DFT results

| compound | space group | system | theory | result |
|---|---|---|---|---|
| InZr<sub>2</sub>N MAX phase | - | - | G0W0 from r²SCAN | hot-electron lifetime at 2 eV (G0W0) 6.9 fs; hot-electron inelastic mean free path at 2 eV calculated with G0W0 2.7 nm; hot-electron inelastic mean free path at 5 eV calculated with G0W0 0.5 nm; quasihole lifetime at 2 eV from one-shot GW 6.8 fs; inelastic scattering length of holes at 2 eV in the G0W0 approximation 2.2 nm |
| Au<sub>3</sub>Ac | No. 194 | - | G0W0 from r²SCAN | hot-electron lifetime at 2 eV (G0W0) 8.6 fs; hot-electron inelastic mean free path at 2 eV calculated with G0W0 4.5 nm; hot-electron inelastic mean free path at 5 eV calculated with G0W0 1.2 nm; quasihole lifetime at 2 eV from one-shot GW 9.6 fs; inelastic scattering length of holes at 2 eV in the G0W0 approximation 4.8 nm |
| Bi3Te2Se2 | C2/m | - | G0W0 from r²SCAN | hot-electron lifetime at 2 eV (G0W0) 5.1 fs; hot-electron inelastic mean free path at 2 eV calculated with G0W0 2.7 nm; hot-electron inelastic mean free path at 5 eV calculated with G0W0 2.24 nm; quasihole lifetime at 2 eV from one-shot GW 16.5 fs; inelastic scattering length of holes at 2 eV in the G0W0 approximation 5.3 nm |
| Li6Cd3In | P21/m | - | G0W0 from r²SCAN | hot-electron lifetime at 2 eV (G0W0) 6.6 fs; hot-electron inelastic mean free path at 2 eV calculated with G0W0 5.6 nm; hot-electron inelastic mean free path at 5 eV calculated with G0W0 1.29 nm; quasihole lifetime at 2 eV from one-shot GW 4.2 fs; inelastic scattering length of holes at 2 eV in the G0W0 approximation 2.3 nm |
| HfAu3 | Pmmn | - | G0W0 from r²SCAN | hot-electron lifetime at 2 eV (G0W0) 8.3 fs; hot-electron inelastic mean free path at 2 eV calculated with G0W0 2.0 nm; hot-electron inelastic mean free path at 5 eV calculated with G0W0 0.9 nm; quasihole lifetime at 2 eV from one-shot GW 9.0 fs; inelastic scattering length of holes at 2 eV in the G0W0 approximation 5.0 nm |
| rock salt tantalum(IV) carbide | No. 225 | start: r²SCAN | G0W0 from r²SCAN | hot-electron lifetime at 2 eV (G0W0) 13.9 fs; hot-electron inelastic mean free path at 2 eV calculated with G0W0 12.7 nm; quasihole lifetime at 2 eV from one-shot GW 14.3 fs; inelastic scattering length of holes at 2 eV in the G0W0 approximation 9.2 nm; hot-electron inelastic mean free path at 5 eV calculated with G0W0 2.24 nm |
| GaSc<sub>5</sub>S<sub>4</sub> | No. 87 | - | G0W0 from r²SCAN | hot-electron lifetime at 2 eV (G0W0) 4.0 fs; hot-electron inelastic mean free path at 2 eV calculated with G0W0 0.8 nm; hot-electron inelastic mean free path at 5 eV calculated with G0W0 0.3 nm |
| Cd<sub>2</sub>Pt<sub>3</sub> | No. 139 | - | G0W0 from r²SCAN | hot-electron lifetime at 2 eV (G0W0) 9.7 fs; hot-electron inelastic mean free path at 2 eV calculated with G0W0 10.9 nm; hot-electron inelastic mean free path at 5 eV calculated with G0W0 3.44 nm; quasihole lifetime at 2 eV from one-shot GW 4.7 fs; inelastic scattering length of holes at 2 eV in the G0W0 approximation 1.4 nm |